{"compound": "GeSi5", "space_group": "#156", "method": "GGA-PBE", "calculated band gap [eV]": 0.56}